First-principles data

Compound & Space group & Functional & E$_f$ [eV atom⁻¹] \\
\hline
orthorhombic Ba$_4$Cu$_2$Si$_{21}$ & Ama2, no. 40 & r2SCAN meta-GGA & -0.2 \\